Compound  System  Theory  Remark  Result
bare RuAl(110)  surface Ru atom (bonded to 6 Al and 4 Ru, and to Cl of the adsorbate; 0.1 Å above the adsorbate-free surface's top heavy atom; one of 2 alike) beside intact adsorbed SiMeCl3, coverage 1.00 per nm²  r²SCAN on r²SCAN+rVV10 geometries  at best metastable, as a reacted form is lower  Bader effective charge of ruthenium in the ground state -1.65 e; Ru Bader charge (core-hole state, incl. hole charge) -1.48 e
bare Ru(0001)  surface Ru atom (bonded to 9 Ru, and to C of the adsorbate; level with the adsorbate-free surface's top heavy atom; one of 6 alike) beside reacted GaMe3 (split into CH3Ga (on Ru) and 2 × CH3 (on Ru)), coverage 0.99 per nm²  r²SCAN on r²SCAN+rVV10 geometries  other products may be lower  Bader effective charge of ruthenium in the ground state 0.06 e; Ru Bader charge (core-hole state, incl. hole charge) -0.22 e; range (max − min) of Ru 3d5/2 shifts over like atoms in the initial-state approximation 0.05 eV
lone ruthenium atom on a free-standing one-layer 1H-WS2 membrane with a top-side S vacancy dimer  relaxed adsorption configuration, approached from below  r²SCAN+rVV10  -  q_Bader(Ru) 0.41 e; Ru magnetic moment (Hirshfeld) 1.41 μB; total magnetic moment 2 μB; d_min(Ru–S) 2.25 Å; d_min(Ru–W) 2.71 Å